Computed values

1. RhCl(PF3)2 adsorbed on Rh(211) precovered with 7.9 CH3 per nm², 1.78 nm² cell: rev-vdW-DF2 (remark: this method missed its lab check on clean surfaces; the layer rearranges into a higher form than its reference, and a lower one may exist; a pose with a barely broken bond is lower; an adsorbed state may be short-lived; the search may have missed a lower arrangement of the layer) E<sub>ads</sub> (negative if bound) -0.95 eV
2. oxygen vacancy with incorporated hydrogen near the interface between amorphous HfO<sub>2</sub> and the amorphous SiO<sub>2</sub> beneath it, at a depth of 0.8 Å in amorphous SiO<sub>2</sub> from interface 1: HISS (remark: one site in one model; includes a wider rearrangement of the stack; not checked against measurements) binding energy of H relative to a free H atom (positive if bound), charge state -1 before and after binding 4.52 eV
3. commensurately strained Al<sub>0.25</sub>Ga<sub>0.75</sub>N on (0001) GaN, Ga atom (bonded to 3 N at 1.91 to 1.93 Å and 1 O at 2.03 Å; bonded to the added O; 1.0 Å into the GaN from the interface at the Ga face (0001) of GaN) at an N vacancy with added O (charge +1; 1.6 Å into the GaN from the interface at the Ga face (0001) of GaN) in a stack: r²SCAN ΔSCF on HSE06 geometries (remark: atoms' shifts narrowly missed their lab check; one small model of the interface; the alloy is an ordered stand-in) Ga 2p XPS peak shift towards higher binding energy from the mean peak position inside defect-free GaN 0.95 eV
4. bare NiSi(010), in the setting Pnma, whose b is the shortest axis, recoil ejection of Si from the surface, kick 25° from the outward normal at a random open azimuth to the Si atom, which has 4 Si-Ni and 1 Si-Si bonds to the surface and lies 0.01 Å below the highest atom, 1.13 nm² cell at 0 K, one trajectory after a recoil of 9.137 eV: r²SCAN molecular dynamics spin moment inside the atomic spheres of the silicon at 8.03 fs 0.00 Bohr magnetons, spin moment inside the atomic spheres of the silicon at 15.21 fs 0.00 Bohr magnetons, spin moment inside the atomic spheres of the silicon at 22.84 fs 0.00 Bohr magnetons, spin moment inside the atomic spheres of the silicon at 31.05 fs 0.00 Bohr magnetons, spin moment inside the atomic spheres of the silicon at 41.58 fs 0.30 Bohr magnetons, spin moment inside the atomic spheres of the silicon at 54.81 fs 0.45 Bohr magnetons